DFT results

Q: What does HSE06 give for Ca2F2O2 (P6_3/mmc)?
A: The computed bandgap is 5.8 eV.

Task: estimate the MPB, on r2SCAN with the gap of HSE06 result for B22P3S4 (P-3m1).
Answer: shortest anomalous-dispersion wavelength λ_min of a waveguide 505 nm

Task: estimate the r2SCAN result for Dy6O12TiZn (Cm).
Answer: shear modulus 64 GPa and Young modulus 169 GPa

Q: What does r2SCAN give for the GaN2Ti3(10-10) surface (P6_3/mmc)?
A: The γ_surf is 1.7 J m-2.

Task: estimate the HSE06, on the structure from r2SCAN+rVV10, of the electrons alone, at long wavelengths result for GaI3InTl (P2_1/m).
Answer: birefringence at the HSE06 level 0.078 and HSE06 refractive index 2.749

Q: What does r2SCAN give for Cu2S2Tl (I4/mmm)?
A: The line resistivity at 8 nm linewidth and 300 K (square cross-section, r2SCAN) is 49.0 μΩ-cm.

Task: estimate the r2SCAN result for the CaCo2H6La(221) surface (Fm-3m).
Answer: work function 2.4 eV

Task: estimate the r2SCAN+U result for AgKO12Te2V2 (Cm).
Answer: formation energy from the elements -1.6 eV atom⁻¹

Q: What does r2SCAN give for the (10-10) surface of Co2AlSi2 (P-3m1) (no spin)?
A: The γ_surf is 1.9 J m-2.

Q: What does r2SCAN give for Co3N4Ru (P-43m)?
A: The shear modulus is 59 GPa and the Young modulus is 162 GPa.

Task: estimate the Boltzmann equation in PET-MAD, on a structure that the potential relaxed and DFT didn't result for PbTe (P63/mmc) (temperature: 300).
Answer: average fractional linewidth Γ/ω at T = 300 K from the phonon BTE with an ML potential 12.28 %

Q: What does r2SCAN give for AlO4Sb (Cmmm) (temperature: 300)?
A: The lattice thermal conductivity along the most conductive direction at 300 K (BTE, r2SCAN) is 58.41 W m-1 K-1, the mean κ_lat at 300 K with no phonon–isotope scattering (r2SCAN phonon BTE) is 44.38 W m-1 K-1, the proportion of heat-carrying phonon scattering due to four-phonon interactions in an r2SCAN BTE calculation at 300 K is 2.6 %, the Λ at κ_cum/κ_L = 0.5 (r2SCAN phonon BTE, 300 K) is 72.3 nm, the κ_L along a at 300 K (BTE, r2SCAN) is 27.69 W m-1 K-1 and the κ_L along b at 300 K (r2SCAN, phonon BTE) is 45.62 W m-1 K-1.